Crystal; Symmetry; Method; Remark; Computed band-gap energy [eV]
tetragonal Rh6In2C; No. 123; hybrid DFT (HSE06); -; 0.00
orthorhombic Ag2SiTe2Se; No. 36; hybrid DFT (HSE06); -; 1.11
monoclinic Tl3In(AsO4)2; No. 12; hybrid DFT (HSE06); -; 3.69
trigonal RbK2LuV2O8; No. 164; DFT (r2SCAN); -; 3.80
monoclinic Cs2CuSe2; No. 12; hybrid DFT (HSE06); -; 0.00
orthorhombic La3Ag9Zn2; No. 71; DFT (r2SCAN); -; 0.00
hexagonal SmPdZn; No. 189; DFT (r2SCAN); 4f levels left out; 0.00
Na2SrZnAs2; Pmc21; hybrid DFT (HSE06); -; 0.66
trigonal CsRbRuF6; No. 149; hybrid DFT (HSE06); -; 2.53
Cs2Br5Cl12; C2/m; hybrid DFT (HSE06); -; 0.68
orthorhombic Ca2RhGe; No. 38; DFT (r2SCAN); -; 0.00
hexagonal Cs5CuP2; No. 194; hybrid DFT (HSE06); -; 0.76